Computed values

amorphous In-Ga-Zn-O (In:Ga:Zn = 3:1:1), O atom (neighbours In at 2.09 Å (which has 5 O), In at 2.19 Å (6 O), In at 2.27 Å (5 O), In at 2.27 Å (5 O); 2.54 Å from the defect) at an O vacancy (charge +1; the missing O was bonded to 3 In and 1 Zn; nearest metals In at 2.1 Å, In at 2.3 Å, Zn at 2.6 Å, In at 2.7 Å and Zn at 2.9 Å) by DFT-r2SCAN (remark: a learned potential made the glass; it may ionize in a larger cell; this form is never the stable one in HSE06) → integrated s spin density within the atom's PAW sphere 0.006 electrons, α minus β p-electron population in the atom's PAW sphere 0.018 electrons
(La, Na) co-doped Ruddlesden-Popper Sr2TiO4 (1 La and 1 Na on Sr sites per 4 formula units), lowest arrangement found, stress-free, space group Cm, the ideal Ruddlesden-Popper cell's axes a ≤ b by PBEsol on r²SCAN+rVV10 geometries (remark: not checked against measurements) → mean O Born charge Z* parallel to a -2.92 e, mean Born effective charge Z*_bb of O -2.92 e, average Born effective charge of O along the c axis -2.59 e
the reaction CCHCH(O)CC* → CCCHO* + CHC* on Ru(10-15) by rev-vdW-DF2 → transition-state C–C bond length for the bond being broken 2.27 Å, absolute value of the transition-state imaginary frequency, frozen slab 377 cm-1, net atomic Bader charges summed over the adsorbate in the transition state -1.60 e, ZPE correction to the forward barrier -0.11 eV
clean Si0.75Ge0.25(001)-(2×1) at the in-plane lattice constant of Si (−1.0% strain), reaction As (adatom) + Si (top layer) → As (top layer) + Si (adatom) (an adatom's exchange into the top layer), surface cell area 2.36 nm² by RPBE//r²SCAN+rVV10 (remark: not checked against measurements; a bare dimer is flat rather than buckled in some state; one random arrangement of the alloy) → forward activation energy 1.26 eV, energy barrier of the reverse step 1.20 eV
In-Zn-O in the amorphous phase (In:Zn at. ratio 1:3), O atom (bonded to 4 Zn; 2.69 Å from the defect) at interstitial H (charge -1; as H on metal; nearest metals Zn at 1.7 Å, Zn at 1.7 Å, Zn at 2.6 Å, In at 3.0 Å and Zn at 3.1 Å) by DFT-r2SCAN (remark: such values missed their lab check; a learned potential made the glass; usually not the lowest form at this charge; includes a lasting rearrangement of the glass; the sign means little, as η is near 1) → ¹⁷O C_Q -2.14 MHz, electric field gradient asymmetry parameter 0.98
Pca2_1 ZrO2:(Y,Ga) with 3.12% Y and 3.12% Ga on the cation sublattice and 1.56% charge-compensating V_O on the O sublattice, zero external stress, single Zr30YGaO63 SQS cell, concerted ferroelectric switching by O migration across the cation layers via Pbcm by DFT-r2SCAN (remark: the same calculation in r2SCAN+rVV10 missed its lab check; real films switch at far lower fields) → ideal coercive field from the steepest point of the switching energy profile, forward 13.9 MV/cm, intrinsic switching field from the maximum slope of the energy path, backward 13.5 MV/cm
Si2Ti [No. 63], O atoms dispersed at random in the lattice interstices, N_defects/N_sites = 3.0/100 by r²SCAN on PBEsol geometries → N(E_F) 0.28 states/(eV atom)
monoclinic Ga2O3, indium on the gallium site paired with the gallium self-interstitial (In_Ga–Ga_i), charge +1, on the Ga site with 6 O at 1.94 to 2.07 Å, atom: In with 6 O at 2.09 to 2.22 Å, part of the defect by r²SCAN ΔSCF (remark: such values missed their lab check, which had only other elements) → In 3d binding energy minus that of indium substituting for gallium in charge state 0 0.38 eV, initial-state contribution to the In 3d core-level shift relative to substitutional In on the Ga site in charge state 0 0.44 eV, core-hole screening contribution to the In 3d binding-energy shift with respect to substitutional In_Ga with charge 0 -0.06 eV
(La, Al) co-substituted perovskite SrTiO3 (1 La on Sr sites and 1 Al on Ti sites per 4 formula units), lowest arrangement found, (110) film clamped to the lattice of SrRuO3, space group P1, pseudocubic axes a ≤ b, single domain at 0 K and fixed strain by DFT-PBEsol (remark: the same calculation in r2SCAN+rVV10 missed its lab check; functionals disagree on how polar it is; for one orientation of the dopants; the cell is polar, so this may be a frozen ferroelectric's response; omits the quantum motion that keeps real SrTiO3 non-polar) → Tr(ε_static)/3 122, static dielectric constant ε_s normal to the film plane 111, static dielectric constant ε_0 in the a direction 143, static dielectric constant along b 140, c-axis static dielectric constant 82.6
the reaction Mo(CH3)F5* + H* → MoF5* + CH4* on Mo(111) by r²SCAN+rVV10//rev-vdW-DF2 (remark: this method puts whole depositions too far uphill) → ΔE_rxn (species adsorbed separately) -0.53 eV
In-Zn-O in the amorphous phase (In:Zn at. ratio 2:1), In atom (bonded to 5 O; 3.50 Å from the defect) at an O vacancy (charge +2; the missing O was bonded to 3 In; nearest metals In at 2.1 Å, In at 2.6 Å, In at 3.4 Å, In at 3.5 Å and In at 3.5 Å) by DFT-r2SCAN (remark: not checked against measurements; a learned potential made the glass; without the cell's charged background, about 0.2 eV higher per unit of positive charge; with the core hole its sign may differ) → In 1s XPS binding energy shift (initial-state approximation) referenced to the mean of all In sites in the defect-free film 0.13 eV, In 1s binding energy shift without final-state effects, relative to the same atom in the absence of the defect 0.51 eV
aqueous oxidation of the Si-Si bond of SiF-Si at a corner of a ten-atom cage cut from silicon and capped with H, as on a (111) face (a cluster model of silicon) by H2O2, 3 extra explicit H2O, [etchant] = 1 M, multistep oxidation pathway by ωB97M-V/C-PCM//B3LYP-D4 (remark: this method missed its lab check; the change with temperature is unreliable) → log10 k (Eyring, per bond, k in s⁻¹, 80 °C, 1 M etchant) -3.1
gaseous SnF2(OH)2, name: difluorodihydroxotin by ωB97M-V//ωB97X-D3(BJ) → O 2p contribution to the hole orbital after ionisation without geometry relaxation 93 %, F 2p contribution to the hole orbital after ionisation without geometry relaxation 4 %, RMS radius of the orbital vacated by vertical ionization 1.2 Å
amorphous In-Ga-Zn oxide (In:Ga:Zn = 3:2:1), In atom (bonded to 5 O and 1 H; to 5 O without the defect; 2.00 Å from the defect) at interstitial H (charge -1; as H on metal; nearest metals In at 1.9 Å, In at 2.0 Å, Ga at 2.8 Å, Ga at 3.0 Å and In at 3.5 Å) by DFT-r2SCAN (remark: such values missed their lab check, which had only other elements; a learned potential made the glass; the structure isn't a minimum in HSE06; usually not the lowest form at this charge) → ¹¹⁵In nuclear quadrupole coupling constant (C_Q) -151 MHz, electric field gradient asymmetry parameter 0.13
one additional Ga atom in an amorphous SiOₓ network with x = 1.5, charge state q = 0, lowest-energy site per supercell, averaged over supercells by PBEsol on r²SCAN geometries (remark: not checked against measurements; the glass is a bond-switching model; the glass settled further in some cells) → solution energy with bulk gallium as the reference state 1.97 eV, E_sol vs. isolated Ga atom -1.10 eV
CTa [No. 225], cobalt on the tantalum site (Co_Ta) by PBEsol on r²SCAN geometries (remark: not checked against measurements) → dissolution energy of Co with elemental bulk Co and Ta as reference states 3.67 eV
β-N4Si3 [No. 176], phosphorus on the silicon site paired with the hydrogen interstitial (P_Si–H_i), μ_tot(q = +2) = 0 μB, μ_tot(q = +1) = 1 μB, q = +2 in a metastable atomic configuration by DFT-r2SCAN (remark: a lower electronic state was found; it has rearranged away from the named sites; one charge is never the lowest (negative U); the pair isn't bound at some charges; the carrier changes its orbital on the way; one vibration describes it poorly; from an extrapolated curve; such barriers missed their lab check, and real ones can be far lower) → electron capture barrier E_b (classical, CCD, initial charge state q = +2) 0.01 eV, Marcus activation energy for electron capture by the defect in charge state +2 0.04 eV, Marcus barrier for hole capture in charge state +1 0.06 eV
zinc-blende AlP, magnesium on the aluminum site (Mg_Al), [defect] = 1×10²⁰ cm⁻³, q = -1, ignoring scattering from mobile carriers by PBEsol (partly with r²SCAN force constants) + T-matrix and Boltzmann transport (remark: the same calculation in r2SCAN missed its lab check on dopants that give free carriers) → LTC at 300 K with the defect modelled solely by its mass difference ΔM 82.3 W/m·K
atomic fluorine occupying a subsurface interstice of aluminum/scandium-terminated Al3Sc(111), F in its lowest-energy position at 2.15–4.3 Å depth, 1.1 atoms nm⁻² by RPBE on rescaled rev-vdW-DF2 geometries (remark: the same calculation in rev-vdW-DF2 missed its lab check on pure metals) → reaction energy for HF(g) → F(absorbed) + ½ H2(g) (negative if exothermic) 0.80 eV, ΔE vs. F(ads) 2.29 eV
monoclinic HfO2, hydrogen interstitial (H_i), lowest-energy configuration for each charge state by DFT-HSE06 (remark: not checked against measurements) → ε(+/-) − E_v 4.05 eV, d(E_T − E_V)/dp, +1/-1 level 7 meV/GPa, shift per unit pressure of the (+1/-1) trap depth measured from the conduction band edge, E_C − E_T -7 meV/GPa
HI adsorbed on Si-terminated ZrSi2(021) (axes c < a < b) by RPBE//rev-vdW-DF2 (remark: the same calculation in rev-vdW-DF2 missed its lab check) → E_ads (negative if bound) 0.02 eV
amorphous In-Ga-Zn-O (In:Ga:Zn = 1:3:2), Ga atom (bonded to 4 O; 3.67 Å from the defect) at an O vacancy (charge +2; the missing O was bonded to 3 Ga; nearest metals Ga at 2.3 Å, Ga at 2.6 Å, Ga at 2.8 Å, Ga at 2.8 Å and Zn at 2.9 Å) by HSE06 on r²SCAN geometries (remark: such values missed their lab check; a learned potential made the glass; the sign means little, as η is near 1) → ⁷¹Ga C_Q 18.4 MHz
low-density a-InGaZnO4 (ρ = 5.24 g/cm³), O atom (bonded to 2 In and 1 Zn; 3.00 Å from the defect) at interstitial H (charge -1; as H on metal; nearest metals Ga at 1.6 Å, Zn at 1.8 Å, Ga at 3.0 Å, Zn at 3.2 Å and Ga at 3.3 Å) by LAK on r²SCAN geometries (remark: such values missed their lab check; a learned potential made the glass; usually not the lowest form at this charge) → ¹⁷O C_Q 5.20 MHz
clean Si(111)-2×2 with adatoms, band of the bend of SiH bonded to four Si (2 modes per cell) at the reacting site after the step SnH4(g) → SnH3* + H* (at an adatom and the nearest rest atom (bare Si and bare Si)), 1.5 nm² supercell by rev-vdW-DF2 (remark: the product may have lower forms) → intensity-weighted harmonic frequency ΣI_iω_i/ΣI_i 542 cm-1